First-principles data

At the r2SCAN level, W_Cr in tetragonal CrFeAl₂ (#123) (substitution level 1/8) (remark: doubtful: it includes the strain energy of another functional's geometry) shows a ΔE_sub of 0.91 eV. At the PBE+D3(BJ) level, P_Si in 3C-silicon carbide (substitution level 1/16) (remark: doubtful: it includes the strain energy of another functional's geometry) shows a ΔE_sub of 1.36 eV. At the r2SCAN+SOC level, Zn_Sn in hexagonal Cu₃Sn (#194) (substitution level 1/6) (remark: doubtful: it includes the strain energy of another functional's geometry) shows a ΔE_sub of -0.17 eV. According to PET-OMat-S (machine-learned potential), Ga_Ge (4-fold site) in monoclinic ordered Sn₀.₅Ge₂Si₀.₅N₄ (#12) (substitution level 1/8) has a ΔE_sub of 0.26 eV. At the r2SCAN level, O_N (next to 4 Hf and 2 Ti) in orthorhombic HfTiN (#65) (substitution level 1/8) (remark: doubtful: it includes the strain energy of another functional's geometry) shows a ΔE_sub of -1.44 eV. At the PET-OMat-S (machine-learned potential) level, Cd_Li in rhombohedral ordered Na₀.₅Li₀.₅TaO₃ (#146) (substitution level 1/4) shows a ΔE_sub of 2.85 eV. At the r2SCAN+SOC level, Hf_Sc in C15 ScAl₂ (substitution level 1/8) shows a ΔE_sub of 0.12 eV. At the PBE level, As_Ge (next to 4 Si) in trigonal ordered Si₀.₅Ge₀.₅ (#164) (substitution level 1/16) shows a ΔE_sub of 0.52 eV. According to LDA, Pd_Ni in cubic NiRu₃Al₄ (#229) (substitution level 1/4) (remark: doubtful: it includes the strain energy of another functional's geometry) has a ΔE_sub of -0.61 eV. At the PBEsol level, N_O (site 3 of 6) in orthorhombic ordered Ta₁.₅Nb₀.₅O₅ (#38) (substitution level 1/20) shows a ΔE_sub of 5.11 eV. According to MACE-MPA-0 (machine-learned potential), Al substituting for Si (site 1 of 2) in HfSnSi2O8 (I-4m2) (1 in 6) has a ΔE_sub of 1.31 eV. At the rev-vdW-DF2 level, I substituting for Te in HfSiTe (P4/nmm) (1 in 8) (remark: doubtful: it includes the strain energy of another functional's geometry) shows a ΔE_sub of 0.01 eV. According to PET-OMAD-S (machine-learned potential), As_P in rhombohedral ordered InP₀.₅Sb₀.₅ (#160) (substitution level 1/7) has a ΔE_sub of -0.12 eV. At the PBEsol level, Te substituting for Se (site 3 of 5) in Cd6SSe5 (P3m1) (1 in 15) shows a ΔE_sub of 0.48 eV. At the MACE-MPA-0 (machine-learned potential) level, O substituting for N in NaBa3N (P63/mmc) (1 in 6) shows a ΔE_sub of -3.64 eV. At the LAK level, P substituting for Ta (site 2 of 2) in TaC (P63mc) (1 in 16) (remark: doubtful: it includes the strain energy of another functional's geometry) shows a ΔE_sub of 1.31 eV. According to r2SCAN, Cu_Pd in cubic palladium silicide (#225) (substitution level 1/16) has a ΔE_sub of 1.24 eV. At the PBE level, Br_Te in tetragonal indium monotelluride (#140) (1-in-16 doping, with +1% equibiaxial strain parallel to (001)) (remark: doubtful: it includes the strain energy of another functional's geometry) shows a ΔE_sub of -0.18 eV. According to PBE, Al_Ge in rhombohedral GST124 (#166) (substitution level 1/4) has a ΔE_sub of -0.70 eV. At the PBE level, Nb_Ti in rutile titanium dioxide (substitution level 1/8) shows a ΔE_sub of 1.18 eV. At the LDA level, a substitutional Zn impurity at the B site (site 3 of 5) in GaB5P3As3 (#156) (1 in every 15 substituted) (remark: doubtful: it includes the strain energy of another functional's geometry) shows a ΔE_sub of 0.56 eV. According to PBEsol, Li_Sc in hcp scandium (substitution level 1/36) has a ΔE_sub of 0.70 eV. According to PET-OMat-S (machine-learned potential), Al_C in rhombohedral Si₇C (#146) (substitution level 1/4) has a ΔE_sub of -0.54 eV. At the PBEsol level, Zn_Cu (site 1 of 2) in famatinite-type Cu₃AsSe₄ (substitution level 1/12) shows a ΔE_sub of -0.59 eV. According to WC, Na_Li in rhombohedral LiBiCl₆ (#148) (substitution level 1/4) (remark: doubtful: it includes the strain energy of another functional's geometry) has a ΔE_sub of -0.04 eV. At the rev-vdW-DF2 level, Se substituting for Te (3-fold site) in rhombohedral Sb2Te3 (R-3m) (1 in 21) shows a ΔE_sub of -0.15 eV. At the MACE-MPA-0 (machine-learned potential) level, Br_Se (next to 3 Sn) in rhombohedral SnZnSe₂ (#160) (substitution level 1/14) (remark: doubtful: it includes the strain energy of another functional's geometry) shows a ΔE_sub of 0.06 eV. According to PBEsol, Al substituting for Ge in W2MoGeSi5 (P1) (1 in 4) has a ΔE_sub of -0.50 eV. According to PW91, Al_Si (next to 3 Si and 1 Sn) in trigonal Si₃Ge₂Sn (#156) (substitution level 1/12) (remark: doubtful: it includes the strain energy of another functional's geometry) has a ΔE_sub of -0.15 eV. At the r2SCAN level, N substituting for O (site 1 of 2) in Ti3O (P-31c) (1 in 12) shows a ΔE_sub of 1.76 eV. At the r2SCAN level, Pd_Cu (site 1 of 3) in monoclinic Ag₃Cu₃AlSn (#6) (substitution level 1/12) shows a ΔE_sub of -0.96 eV. At the WC level, P_Si in B20 ruthenium monosilicide (substitution level 1/16) (remark: doubtful: it includes the strain energy of another functional's geometry) shows a ΔE_sub of 0.51 eV.